Computed values

Within r2SCAN+rVV10, Np2BiRb3Se6 [#12] is found to have an electron effective mass of 4.30 mₑ.

Within r2SCAN+rVV10, TlAcSe2 [R-3m] is found to have an electron effective mass of 0.83 mₑ.

Within r2SCAN, V2Zn2BaO8 [#148] is found to have an electron effective mass of 7.60 mₑ.

MoIn2Ba3O9 [#164] was studied in r2SCAN, where its electron effective mass equals 2.60 mₑ.

K3NaTc2O8 [C2/m] was studied in r2SCAN, where its electron effective mass equals 7.10 mₑ.

ε-gallium selenide was studied in r2SCAN+rVV10, where its electron effective mass equals 0.27 mₑ. As measured, GaSe (phase not stated) has an electron mass of 0.5 m_e (in the basal plane).

Within r2SCAN, potassium tetraamidozincate (K2Zn(NH2)4) [#14] is found to have an electron effective mass of 0.45 mₑ.

Within r2SCAN, Mo5Tl4O17 [#2] is found to have an electron effective mass of 14.00 mₑ.

AmAgFr2Br6 [#225] was studied in r2SCAN+rVV10, where its electron effective mass equals 3.30 mₑ.

LiTl2AsF6 [Fm-3m] was studied in r2SCAN, where its electron effective mass equals 1.30 mₑ.

Sr2ScNbO6 [P21/c] was studied in r2SCAN, where its electron effective mass equals 0.95 mₑ.

Within r2SCAN, Ga4Sr3O9 [#2] is found to have an electron effective mass of 0.39 mₑ.

NpLa2Na3Te6 [#12] was studied in r2SCAN+rVV10, where its electron effective mass equals 0.56 mₑ.

C4SBr4 [Pc] was studied in r2SCAN+rVV10, where its electron effective mass equals 1.10 mₑ.

Within r2SCAN, SrRuB2O6 [#148] is found to have an electron effective mass of 10.00 mₑ.

Within r2SCAN+rVV10, ZnRb2Se2 [#72] is found to have an electron effective mass of 0.26 mₑ.

Within r2SCAN, NaNd2CuS4 [Cmcm] is found to have an electron effective mass of 0.66 mₑ.

Within r2SCAN, RhZnSr2O5 [#36] is found to have an electron effective mass of 3.60 mₑ.

Within r2SCAN+rVV10, C12H12MnN10O2 [#14] is found to have an electron effective mass of 3.00 mₑ.

C8H8Br2O [#4] was studied in r2SCAN+rVV10, where its electron effective mass equals 5.30 mₑ.

NbCuCs2S4 [#70] was studied in r2SCAN+rVV10, where its electron effective mass equals 1.80 mₑ.

IrRuLaBa3O9 [#186] was studied in r2SCAN, where its electron effective mass equals 4.90 mₑ.

Within r2SCAN, SrB2Se4 [#14] is found to have an electron effective mass of 2.50 mₑ.

Within r2SCAN+rVV10, C3H7N3O5 [#15] is found to have an electron effective mass of 4.50 mₑ.